First-principles data

## CdZnS2 (#156), V(Cd)^×, 36 atoms/cell
DFT-PBE results
average outward displacement of the defect's nearest neighbors: -0.148 Å
maximum displacement of a host atom from its unrelaxed position: 0.214 Å